Calculated properties

Calculations on Cu3Au2Si (space group Cm) with r2SCAN meta-GGA yield a DOS at E_F of 0.28 per eV per atom.
With r²SCAN+rVV10, we obtain for HgKNaSe2 (space group P2/c) a mean Bader atomic volume of potassium of 23.6 Å3, a mean Bader atomic volume of sodium of 9.8 Å3, a mean Bader atomic volume of mercury of 32.4 Å3 and a mean Bader atomic volume of selenium of 44.1 Å3.
With r²SCAN+rVV10 shifted to the HSE06 gap, we obtain for I2InNa (space group R3m) a n_∞ of 2.23, a high-frequency dielectric constant of 4.99, a real refractive index (589 nm) of 2.40, a long-wavelength Δn of 0.122, a birefringence (λ = 589 nm) of 0.146 and an Abbe value of 9.2.
With r²SCAN + SOC, we obtain for GaInMgSe4 (space group I-4) a split-off energy Δ_so of 0.36 eV, a spin splitting ΔE_VB of 0.00 meV, a valence-band linear Rashba/Dresselhaus spin-splitting coefficient of 0.06 eV Å, a conduction-band spin splitting Δ_c of 0.00 meV and a spin-splitting parameter α of the conduction band of 0.05 eV Å.
Calculations on Ba2BiEuO6 (space group P-1) with r2SCAN meta-GGA yield an energy above the ground-state hull of 0.0 meV atom⁻¹, an E_coh of 5.03 eV/atom, a calculated density of 7.47 g cm⁻³ and a spin-orbit-corrected formation energy per atom of -2.436 eV/atom.
With r²SCAN+U shifted to the HSE06 gap, we obtain for Cl6FrU (space group R-3m) a direct absorption edge (α = 1 μm⁻¹) of 3.87 eV, a calculated energy difference ΔE (absorption onset minus band gap) of 0.31 eV, a direct absorption edge (α = 10 μm⁻¹) of 4.11 eV, an absorption coefficient at 589 nm from direct transitions of 0.00 per μm and an ideal PCE at 0.5 μm absorber thickness (direct transitions only) of 0.1 %.
Calculations on CaNiIn6 (space group P4/mmm) with r2SCAN meta-GGA yield a bare conduction-electron plasma energy E_p of 5.08 eV, a minimum unscreened plasma energy over polarizations of 4.87 eV, a lowest-energy plasmon of 11.84 eV, a plasmonic figure of merit −ε′/ε″ at 633 nm of 0.06, a solar absorptance at zero transmittance of 34 % and a visible light transmittance of a 10 nm film of 14 %.
With r2SCAN meta-GGA, we obtain for Ta2CrB6 (space group P6/mmm) a ρλ along the worst axis of 14.3 ×10⁻¹⁶ Ω m² and a degree of transport spin polarisation of -42 %.
Calculations on F2Mn3NpO6 (space group C2/m) with r²SCAN+U yield a m(Np) of 1.29 μB and a m(F) of 0.10 μB.
With r²SCAN+U, we obtain for CaGaMnO5Sr (space group C2) an absolute value of eQV_zz/h at the calcium nucleus of 1.69 MHz, a highest Ca NQR frequency of 0.336 MHz, an EFG V_zz (Ga) of -8.74 ×10²¹ V/m², an asymmetry parameter η of the Ga EFG tensor of 0.04, an absolute value of eQV_zz/h at the gallium nucleus of 36.1 MHz and a highest Ga NQR frequency of 18.1 MHz.
Calculations on Rb4EuI6 (space group R-3c) with r²SCAN+rVV10 yield an electron effective mass in the ab plane of 0.41 m_e and a m_e*[001] of 0.30 m_e.
With r²SCAN+rVV10, we obtain for Cs2PdI6 (space group I4/mmm) an electron effective mass in the ab plane of 0.97 m_e and a m_e*[001] of 0.073 m_e.
With r2SCAN meta-GGA, we obtain for Mn3Ni7Ge2 (space group I4/mmm) an interband part of Im ε(ω) at a photon energy of 0.5 eV of 76, an interband part of Im ε(ω) at a photon energy of 0.75 eV of 57, an interband part of Im ε(ω) at a photon energy of 1 eV of 36, an interband part of Im ε(ω) at a photon energy of 1.25 eV of 28, an interband part of Im ε(ω) at a photon energy of 1.5 eV of 24 and an interband part of Im ε(ω) at a photon energy of 2 eV of 22.
With r²SCAN+U, we obtain for NiO10P2V2 (space group P21/c) an electron DOS effective mass of 15 m_e, a CB effective density of states at 300 K of 1.5e+21 per cm³, a separation between the lowest conduction band and the next one of the same spin of 0.00 eV, an effective mass of a hole (m*_h) of 47 m_e, a hole DOS effective mass of 19 m_e and a 300 K effective density of valence-band states N_V of 2.1e+21 per cm³.
Calculations on CrLi4O4 (space group Cmcm) with r²SCAN+U yield a 300 K effective density of valence-band states N_V of 1.3e+20 per cm³, a splitting between the top valence band and the next same-spin band of 0.34 eV and an absolute energy difference between the majority- and minority-spin VBMs of 2.14 eV.
With r2SCAN meta-GGA, we obtain for CrHfN2 (space group R-3m) a net magnetization of 0.52 Bohr magnetons per atom.